HSE06 ΔSCF on r2SCAN+rVV10 geometries predicts that a C atom (bonded to 3 H and C) of intact adsorbed EtI on HfO$_{2}$ (amorphous, 6.7 surface OH per nm²) (coverage = 0.84/nm2) (remark: its lab check passed, but had no case like this; one small patch, and a learned potential made the glass) has a C 1s BE (vs. E$_{vac}$ of the adsorbate-free surface, one-point calibration to experiment) of 289.92 eV.
r2SCAN ΔSCF on r2SCAN+rVV10 geometries predicts that a C atom (bonded to 3 H and C; one of 4 alike) of intact adsorbed Si(OEt)4 on bare Ir(111) slab (coverage = 0.98/nm2) (remark: its lab check passed, but had no case like this) has a C 1s core-electron binding energy (CEBE) from E$_{F}$ on a scale anchored to one measured line of 284.54 eV.
PBEsol ΔSCF on r2SCAN+rVV10 geometries gives a C atom (in a molecule with no bond to the surface; bonded to 2 H, O and C) of intact adsorbed SiMe3(OEt) on hydroxylated α-cristobalite SiO$_{2}$(101) (single silanols, 4.9 OH/nm²) (coverage = 0.61/nm2) (remark: its lab check passed, but had no case like this) a C 1s BE (vs. E$_{vac}$ of the adsorbate-free surface, one-point calibration to experiment) of 292.01 eV.
PBEsol ΔSCF on r2SCAN+rVV10 geometries predicts that a C atom (in C2H5; bonded to 2 H and C, and to 3 Mo of the surface) of reacted AlEt3 (split into C4H10Al (on Mo) and C2H5 (on Mo)) on bare Mo(110) slab (coverage = 0.89/nm2) (remark: its lab check passed, but had no case like this; other products may be lower) has a C 1s core-electron binding energy (CEBE) from E$_{F}$ on a scale anchored to one measured line of 284.86 eV.
r2SCAN ΔSCF on r2SCAN+rVV10 geometries predicts that a C atom (in a molecule with no bond to the surface; bonded to 2 C and N) of intact adsorbed aniline on silicon (100) surface (2×1) whose dimers each carry one hydrogen atom and one OH group, with all the groups on the same side of the row (coverage = 0.85/nm2) has a C 1s BE (vs. E$_{vac}$ of the adsorbate-free surface, one-point calibration to experiment) of 290.47 eV.
PBEsol ΔSCF on r2SCAN+rVV10 geometries gives a C atom (in C6H14NSi; bonded to H, N and 2 C; one of 2 alike) of reacted SiH3(NiPr2) (split into C6H14NSi (on Ru) and 3 × H (on Ru)) on bare Ru(0001) slab (coverage = 0.99/nm2) (remark: its lab check passed, but had no case like this; other products may be lower; the hole is probably overscreened in this small cell; a charge-transfer final state, so the main line may lie higher) a C 1s core-electron binding energy (CEBE) from E$_{F}$ on a scale anchored to one measured line of 285.83 eV.
HSE06 ΔSCF on r2SCAN+rVV10 geometries gives a C atom (bonded to 3 H and C; one of 3 alike) of intact adsorbed AlEt3 on NH$_{2}$- and NH-covered beta-phase Si$_{3}$N$_{4}$(0001) (6.0 and 6.0 per nm², respectively) (coverage = 0.67/nm2) (remark: its lab check passed, but had no case like this) a C 1s BE (vs. E$_{vac}$ of the adsorbate-free surface, one-point calibration to experiment) of 288.28 eV.
r2SCAN ΔSCF on r2SCAN+rVV10 geometries predicts that a C atom (bonded to H, C and N; 2.2 Å above the adsorbate-free surface's top heavy atom) of intact adsorbed imidazole on Al$_{2}$O$_{3}$ (amorphous, 7.2 surface OH per nm²) (coverage = 0.90/nm2) (remark: one small patch, and a learned potential made the glass; the surface is metastable, as it has a lower form) has a C 1s BE (vs. E$_{vac}$ of the adsorbate-free surface, one-point calibration to experiment) of 291.90 eV.